Computed values

[DD-PBE0 on HSE06 geometries] Ge, Co interstitial, at the measured lattice, charge +1, spin 1, about Td symmetry, nucleus: Ge with 4 Ge at 2.45 to 2.49 Å and 1 Co at 2.85 Å, 2.85 Å from the atom with the most spin, mean of 6 alike (remark: the isotropic part lacks core polarization): ⁷³Ge isotropic HF parameter a = -5.41 MHz, ⁷³Ge axial hyperfine parameter b (defined by A∥ = a + 2b) = 0.21 MHz